Calculated properties

We ran HSE06 on ScAgSe2 (P-421m) and found that its theoretical minimum vertical band gap is 1.481 eV.

When AuGa (P21/m) (on the lattice of AuAl) is calculated with PET-MAD-S 1.6 (machine-learned potential) (remark: doubtful: it relaxed to a cell whose proportions differ from the given one's by over 8%), the bulk modulus is 101 GPa.